{"compound": "Ca3Tl4Al2", "space_group": "#12", "method": "r2SCAN", "V/N [Å³ per atom]": 26}
{"compound": "Pd3Te8", "space_group": "#148", "system": "P = 8 GPa", "method": "MACE-MPA-0 (machine-learned potential)", "V/N [Å³ per atom]": 23}
{"compound": "Zr2PtS6", "space_group": "#162", "system": "(0001) plane strained biaxially by +1%", "method": "LDA", "V/N [Å³ per atom]": 21}
{"compound": "Zn4SnSiO8", "space_group": "P3m1", "method": "PBEsol", "V/N [Å³ per atom]": 11}
{"compound": "TaNbCo6", "space_group": "Pmm2", "method": "r2SCAN", "V/N [Å³ per atom]": 12}
{"compound": "MgTiCdGa", "space_group": "#47", "system": "(010) plane strained biaxially by -1.5%", "method": "MACE-MPA-0 (machine-learned potential)", "V/N [Å³ per atom]": 18}
{"compound": "BaO", "space_group": "#186", "method": "rev-vdW-DF2", "V/N [Å³ per atom]": 24}
{"compound": "Rb2PdF3Cl", "space_group": "#38", "method": "SevenNet-0 (machine-learned potential)", "V/N [Å³ per atom]": 24}
{"compound": "La2CoGa8", "space_group": "P4/mmm", "system": "-1% uniaxial strain along [100]", "method": "r2SCAN", "V/N [Å³ per atom]": 20}
{"compound": "SrIn3", "space_group": "Pm-3m", "method": "WC", "V/N [Å³ per atom]": 27}
{"compound": "Ruddlesden-Popper Ba4Zr3S10", "space_group": "#139", "system": "ε_[110] = -3%, uniaxial", "method": "CHGNet 0.3.0 (machine-learned potential)", "V/N [Å³ per atom]": 27}
{"compound": "Ag2Se3", "space_group": "#71", "method": "MACE-MPA-0 (machine-learned potential)", "V/N [Å³ per atom]": 23}